Q: What does r2SCAN+D4 give for tetragonal (PCl4)(ClO4) [I-4]?
A: The magnetic moment is 0.00 μB per atom.